Computed values

Task: estimate the r2SCAN with HSE06 band edges result for tin on the antimony site in alpha-AgSbS2 in C2/c.
Answer: zero phonon line (electron capture at charge 0) 1.41 eV, relaxation energy (electron capture at charge 0) 0.27 eV, mean phonon energy (electron capture at charge 0) 26 meV, lower bound on the Huang Rhys factor (electron capture at charge 0) 10.0, classical barrier to nonradiative capture (electron capture at charge 0) 1.22 eV and emission peak if radiative (electron capture at charge 0) 1.14 eV

Q: What does r2SCAN with HSE06 band edges give for nitrogen on the germanium site in Al6Ge5 in R-3c (Wyckoff position 12c at (0, 0, 0.14)) (remark: further charges may be stable)?
A: The zero phonon line (hole capture at charge 0) is 0.44 eV, the relaxation energy (hole capture at charge 0) is 0.07 eV, the emission peak if radiative (hole capture at charge 0) is 0.38 eV and the emission width at 300 K (hole capture at charge 0) is 0.14 eV.